Calculated properties

amorphous In-Ga-O with In:Ga = 2:1, O atom (bonded to 3 In; 2.64 Å from the defect) at an O vacancy holding one H (charge -1; as H on metal; the missing O was bonded to 3 In and 1 Ga; nearest metals In at 1.9 Å, Ga at 2.1 Å, In at 2.1 Å, In at 2.6 Å and In at 3.3 Å) by LAK on r2SCAN geometries (remark: such values missed their lab check; a learned potential made the glass; the structure isn't a minimum in HSE06; it may ionize in a larger cell; metals trap two of the electrons, and in HSE06 such forms are almost never as stable as charge +1) -> quadrupole coupling C_Q of ¹⁷O 3.94 MHz
amorphous In-Ga-Zn oxide (In:Ga:Zn = 2:1:3), O atom (bonded to 1 In, 1 Ga and 1 Zn; 3.30 Å from the defect) at an O vacancy (charge +2; the missing O was bonded to 1 Ga and 3 Zn; nearest metals Zn at 2.3 Å, Zn at 2.4 Å, Zn at 2.6 Å, Ga at 3.0 Å and Zn at 3.4 Å) by LAK on r2SCAN geometries (remark: such values missed their lab check; a learned potential made the glass) -> quadrupole coupling C_Q of ¹⁷O 5.26 MHz
amorphous Ga-Zn oxide (Ga:Zn = 2:1), O atom (bonded to 2 Ga and 1 Zn; 2.86 Å from the defect) at an O vacancy holding two H (charge 0; as two H on metals; the missing O was bonded to 3 Ga; nearest metals Ga at 1.8 Å, Ga at 2.1 Å, Ga at 2.2 Å, Zn at 3.4 Å and Ga at 3.5 Å) by r²SCAN (remark: such values missed their lab check; a learned potential made the glass) -> quadrupole coupling C_Q of ¹⁷O 5.76 MHz, field-gradient asymmetry η 0.81
amorphous In-Ga-O with In:Ga = 1:5, O atom (bonded to 3 Ga; 3.43 Å from the defect) at interstitial H (charge -1; as a hydroxyl; nearest metals Ga at 2.6 Å, In at 2.7 Å, Ga at 2.8 Å, Ga at 3.1 Å and Ga at 3.2 Å) by HSE06 on r2SCAN geometries (remark: such values missed their lab check; a learned potential made the glass; metals trap two of the electrons, and in HSE06 such forms are almost never as stable as charge +1; includes a lasting rearrangement of the glass) -> quadrupole coupling C_Q of ¹⁷O 6.47 MHz
amorphous 3:2:1 indium-gallium-zinc oxide, O atom (bonded to 2 In and 2 Ga; 3.94 Å from the defect) at interstitial H (charge -1; as H on metal; nearest metals Ga at 1.7 Å, Ga at 1.9 Å, Ga at 2.8 Å, Ga at 2.9 Å and In at 3.3 Å) by HSE06 on r2SCAN geometries (remark: such values missed their lab check; a learned potential made the glass; usually not the lowest form at this charge) -> quadrupole coupling C_Q of ¹⁷O 1.25 MHz
amorphous 3:1:2 indium-gallium-zinc oxide, O atom (neighbours Zn at 1.95 Å (which has 4 O), In at 2.01 Å (6 O), In at 2.06 Å (6 O); 2.41 Å from the defect) at an O vacancy with one H 3.6 Å away (charge -1; as H on metal; the missing O was bonded to 3 In and 1 Ga; the metals nearest to the vacant site are Zn at 1.5 Å, Ga at 1.6 Å, In at 2.5 Å, Zn at 2.8 Å and Zn at 3.5 Å) by HSE06 on r2SCAN geometries (remark: such values missed their lab check; a learned potential made the glass; it may ionize in a larger cell; metals trap two of the electrons, and in HSE06 such forms are almost never as stable as charge +1) -> quadrupole coupling C_Q of ¹⁷O 4.05 MHz, field-gradient asymmetry η 0.86
amorphous In-Ga-Zn oxide (In:Ga:Zn = 1:3:6), O atom (bonded to 4 Zn; 2.97 Å from the defect) at an O vacancy holding one H (charge +1; as H on metal; the missing O was bonded to 1 Ga and 2 Zn; nearest metals Zn at 1.8 Å, Ga at 1.8 Å, Ga at 2.8 Å, Zn at 2.9 Å and Zn at 3.4 Å) by HSE06 on r2SCAN geometries (remark: such values missed their lab check; a learned potential made the glass; the sign means little, as η is near 1) -> quadrupole coupling C_Q of ¹⁷O 1.07 MHz
amorphous In-Ga-O with In:Ga = 1:1, O atom (bonded to 1 In and 2 Ga at 1.83 to 2.10 Å), no defects, quench #7 by HSE06 on r2SCAN geometries (remark: such values missed their lab check; a learned potential made the glass) -> quadrupole coupling C_Q of ¹⁷O 5.28 MHz
amorphous InGaZnO₄ with a low mass density of 5.24 g cm⁻³, O atom (bonded to 2 Ga and 1 Zn; 3.08 Å from the defect) at interstitial H (charge +1; as a hydroxyl; nearest metals Zn at 2.5 Å, Zn at 2.6 Å, Ga at 3.3 Å, Zn at 3.4 Å and In at 3.4 Å) by r²SCAN (remark: such values missed their lab check; a learned potential made the glass; includes a lasting rearrangement of the glass) -> quadrupole coupling C_Q of ¹⁷O 5.74 MHz, field-gradient asymmetry η 0.47
amorphous In-Zn-O with In:Zn = 1:5, O atom (of a hydroxyl; neighbours Zn at 2.03 Å (which has 4 O), In at 2.24 Å (6 O), In at 2.26 Å (5 O); H at 1.011 Å; 1.01 Å from the defect) at interstitial H (charge +1; as a hydroxyl; nearest metals Zn at 2.3 Å, Zn at 2.4 Å, In at 2.5 Å, In at 2.7 Å and Zn at 2.9 Å) by r²SCAN (remark: such values missed their lab check; a learned potential made the glass) -> quadrupole coupling C_Q of ¹⁷O -3.63 MHz, field-gradient asymmetry η 0.25
amorphous 2:3:1 indium-gallium-zinc oxide, O atom (bonded to 1 Ga and 3 Zn; 3.07 Å from the defect) at interstitial H (charge -1; as H on metal; nearest metals Zn at 1.7 Å, Zn at 2.0 Å, In at 2.4 Å, In at 2.8 Å and Ga at 3.6 Å) by HSE06 on r2SCAN geometries (remark: such values missed their lab check; a learned potential made the glass; usually not the lowest form at this charge; includes a lasting rearrangement of the glass) -> quadrupole coupling C_Q of ¹⁷O -2.13 MHz
amorphous 1:2:1 indium-gallium-zinc oxide, O atom (bonded to 1 In, 1 Ga and 1 Zn; 2.92 Å from the defect) at an O vacancy holding two H (charge +2; as one H on metal and a hydroxyl; the missing O was bonded to 2 Ga and 1 Zn; nearest metals Ga at 1.7 Å, Zn at 2.1 Å, Ga at 2.9 Å, Ga at 3.1 Å and Zn at 3.3 Å) by HSE06 on r2SCAN geometries (remark: such values missed their lab check; a learned potential made the glass; includes a lasting rearrangement of the glass) -> quadrupole coupling C_Q of ¹⁷O 5.64 MHz